When Mo/W(110) (single adatom, 3% biaxial tensile strain) is calculated with transition-state theory on RPBE with r²SCAN+rVV10's prefactor (remark: not checked against measurements), the rate per path of hopping in the easiest direction (25 °C) is 0.030 s⁻¹, the rate per path of hopping in the easiest direction (100 °C) is 18 s⁻¹, the rate per path of hopping in the easiest direction (250 °C) is 26000 s⁻¹ and the rate per path of hopping in the easiest direction (400 °C) is 1.5e+06 s⁻¹. When a single Ti adatom on Ir(111) is calculated with transition-state theory on PBEsol with r²SCAN+rVV10's prefactor (remark: the same calculation in r2SCAN+rVV10 missed its lab check on barriers), the rate per path of hopping in the easiest direction (25 °C) is 240000 s⁻¹, the rate per path of hopping in the easiest direction (100 °C) is 6.7e+06 s⁻¹, the rate per path of hopping in the easiest direction (250 °C) is 3e+08 s⁻¹ and the rate per path of hopping in the easiest direction (400 °C) is 2.4e+09 s⁻¹. We ran transition-state theory on rev-vdW-DF2 with r²SCAN+rVV10's prefactor on Co_1 on clean GaN(10-10) (remark: the same calculation in r2SCAN+rVV10 missed its lab check on barriers; assumes that the spin changes freely along the path; functionals disagree on its spin) and found that its rate per path of hopping in the easiest direction (25 °C) is 9.1e+06 s⁻¹, its rate per path of hopping in the easiest direction (100 °C) is 1.2e+08 s⁻¹, its rate per path of hopping in the easiest direction (250 °C) is 2.2e+09 s⁻¹ and its rate per path of hopping in the easiest direction (400 °C) is 1.1e+10 s⁻¹. When a single Ni adatom on bare AlN(10-10) is calculated with transition-state theory on HSE06//r²SCAN+rVV10 with r²SCAN+rVV10's prefactor (remark: the same calculation in r2SCAN+rVV10 missed its lab check on barriers; assumes that the spin changes freely along the path; functionals disagree on its spin), the rate per path of hopping in the easiest direction (25 °C) is 3.3e+07 s⁻¹, the rate per path of hopping in the easiest direction (100 °C) is 3.5e+08 s⁻¹, the rate per path of hopping in the easiest direction (250 °C) is 5.1e+09 s⁻¹ and the rate per path of hopping in the easiest direction (400 °C) is 2.2e+10 s⁻¹. We ran transition-state theory on RPBE with r²SCAN+rVV10's prefactor on a single adatom of Ru on the Cu(100) substrate capped with one pseudomorphic Pd layer (remark: not checked against measurements; the adatom is metastable, as it's lower once it enters or rearranges the surface; the adatom is partly embedded, or the surface buckles under it; probably depends on the cell's size; the added element's arrangement is assumed) and found that its rate per path of hopping in the easiest direction (25 °C) is 45 s⁻¹, its rate per path of hopping in the easiest direction (100 °C) is 6900 s⁻¹, its rate per path of hopping in the easiest direction (250 °C) is 2.2e+06 s⁻¹ and its rate per path of hopping in the easiest direction (400 °C) is 5.2e+07 s⁻¹. We ran transition-state theory on PBEsol on a single Ru adatom on Mo(110) with Mn in a quarter of its top layer (remark: not checked against measurements; a lower route may have been missed; the added element's arrangement is assumed) and found that its rate per path of hopping in the easiest direction (25 °C) is 0.038 s⁻¹, its rate per path of hopping in the easiest direction (100 °C) is 22 s⁻¹, its rate per path of hopping in the easiest direction (250 °C) is 31000 s⁻¹ and its rate per path of hopping in the easiest direction (400 °C) is 1.7e+06 s⁻¹. When a single adatom of Cu on the Ta(110) substrate capped with one pseudomorphic Ru layer is calculated with transition-state theory on RPBE (remark: not checked against measurements; the clean slab's structure differs between functionals; the added element's arrangement is assumed; the prefactor is assumed, and may be tenfold off), the rate per path of hopping in the easiest direction (25 °C) is 1700 s⁻¹, the rate per path of hopping in the easiest direction (100 °C) is 180000 s⁻¹, the rate per path of hopping in the easiest direction (250 °C) is 3.9e+07 s⁻¹ and the rate per path of hopping in the easiest direction (400 °C) is 8.3e+08 s⁻¹. We ran transition-state theory on RPBE with r²SCAN+rVV10's prefactor on a single adatom of Mo on the Ru(0001) substrate capped with one pseudomorphic Au layer (remark: not checked against measurements; the added element's arrangement is assumed; only a scale, as the barrier is under 3 kT) and found that its rate per path of hopping in the easiest direction (250 °C) is 9.5e+10 s⁻¹ and its rate per path of hopping in the easiest direction (400 °C) is 1.7e+11 s⁻¹. We ran transition-state theory on RPBE with r²SCAN+rVV10's prefactor on a single Ru atom adsorbed on TiN(111) with a complete O overlayer at the bulk-continuation N sites (remark: the same calculation in r2SCAN+rVV10 missed its lab check on barriers; an idealized termination) and found that its rate per path of hopping in the easiest direction (25 °C) is 160 s⁻¹, its rate per path of hopping in the easiest direction (100 °C) is 20000 s⁻¹, its rate per path of hopping in the easiest direction (250 °C) is 4.8e+06 s⁻¹ and its rate per path of hopping in the easiest direction (400 °C) is 1e+08 s⁻¹. When a single Cu adatom on bare InP(110) is calculated with transition-state theory on rev-vdW-DF2 with r²SCAN+rVV10's prefactor (remark: the same calculation in r2SCAN+rVV10 missed its lab check on barriers; the prefactor is assumed, and may be tenfold off), the rate per path of hopping in the easiest direction (25 °C) is 5.4e+07 s⁻¹, the rate per path of hopping in the easiest direction (100 °C) is 4.4e+08 s⁻¹, the rate per path of hopping in the easiest direction (250 °C) is 4.8e+09 s⁻¹ and the rate per path of hopping in the easiest direction (400 °C) is 1.8e+10 s⁻¹. We ran transition-state theory on HSE06//r²SCAN+rVV10 on a single H adatom on bare rutile TiO2(110) (remark: the same calculation in r2SCAN+rVV10 missed its lab check on barriers; the program warned about an electronic state; may depend on the cell and k-mesh; depends on the slab's thickness; the prefactor is assumed, and may be tenfold off) and found that its rate per path of hopping in the easiest direction (25 °C) is 3e-09 s⁻¹, its rate per path of hopping in the easiest direction (100 °C) is 7.2e-05 s⁻¹, its rate per path of hopping in the easiest direction (250 °C) is 7.8 s⁻¹ and its rate per path of hopping in the easiest direction (400 °C) is 5100 s⁻¹. We ran transition-state theory on r²SCAN+rVV10 on a single Ta adatom on Pt(111) (remark: this method missed its lab check on barriers; the program warned about an electronic state) and found that its rate per path of hopping in the easiest direction (25 °C) is 2.3e+08 s⁻¹, its rate per path of hopping in the easiest direction (100 °C) is 1.6e+09 s⁻¹, its rate per path of hopping in the easiest direction (250 °C) is 1.4e+10 s⁻¹ and its rate per path of hopping in the easiest direction (400 °C) is 4.7e+10 s⁻¹. We ran transition-state theory on RPBE with r²SCAN+rVV10's prefactor on an individual Si atom on the (111) surface of Ag (remark: the same calculation in r2SCAN+rVV10 missed its lab check on barriers; only a scale, as the barrier is under 3 kT) and found that its rate per path of hopping in the easiest direction (25 °C) is 3.7e+11 s⁻¹, its rate per path of hopping in the easiest direction (100 °C) is 5.8e+11 s⁻¹, its rate per path of hopping in the easiest direction (250 °C) is 9.8e+11 s⁻¹ and its rate per path of hopping in the easiest direction (400 °C) is 1.3e+12 s⁻¹. We ran transition-state theory on PBEsol on a single Ru adatom on Rh(111) (remark: the same calculation in r2SCAN+rVV10 missed its lab check on barriers; functionals disagree on its spin) and found that its rate per path of hopping in the easiest direction (25 °C) is 3.8e+08 s⁻¹, its rate per path of hopping in the easiest direction (100 °C) is 2.3e+09 s⁻¹, its rate per path of hopping in the easiest direction (250 °C) is 1.7e+10 s⁻¹ and its rate per path of hopping in the easiest direction (400 °C) is 5.3e+10 s⁻¹. When a single Ag adatom on Si(100)-(2×1):Cl (1 Cl per Si dimer atom) is calculated with transition-state theory on HSE06//r²SCAN+rVV10 with r²SCAN+rVV10's prefactor (remark: the same calculation in r2SCAN+rVV10 missed its lab check on barriers; may depend on the cell and k-mesh), the rate per path of hopping in the easiest direction (25 °C) is 1.9e+08 s⁻¹, the rate per path of hopping in the easiest direction (100 °C) is 1.1e+09 s⁻¹, the rate per path of hopping in the easiest direction (250 °C) is 7.4e+09 s⁻¹ and the rate per path of hopping in the easiest direction (400 °C) is 2.2e+10 s⁻¹. When a single Ru atom adsorbed on a pseudomorphic Ni bilayer on Co(0001) is calculated with transition-state theory on RPBE (remark: not checked against measurements; the added element's arrangement is assumed; only a scale, as the barrier is under 3 kT), the rate per path of hopping in the easiest direction (100 °C) is 1.7e+11 s⁻¹, the rate per path of hopping in the easiest direction (250 °C) is 3.5e+11 s⁻¹ and the rate per path of hopping in the easiest direction (400 °C) is 5.2e+11 s⁻¹. When Ir_1 on clean NiAl(110) is calculated with transition-state theory on r²SCAN+rVV10 (remark: this method missed its lab check on barriers), the rate per path of hopping in the easiest direction (25 °C) is 2.6 s⁻¹, the rate per path of hopping in the easiest direction (100 °C) is 670 s⁻¹, the rate per path of hopping in the easiest direction (250 °C) is 370000 s⁻¹ and the rate per path of hopping in the easiest direction (400 °C) is 1.2e+07 s⁻¹. We ran transition-state theory on rev-vdW-DF2 on Mn on graphene (one adsorbed atom) (remark: the same calculation in r2SCAN+rVV10 missed its lab check on barriers; the prefactor is assumed, and may be tenfold off; only a scale, as the barrier is under 3 kT) and found that its rate per path of hopping in the easiest direction (25 °C) is 1.3e+12 s⁻¹, its rate per path of hopping in the easiest direction (100 °C) is 2.2e+12 s⁻¹, its rate per path of hopping in the easiest direction (250 °C) is 4.5e+12 s⁻¹ and its rate per path of hopping in the easiest direction (400 °C) is 7e+12 s⁻¹.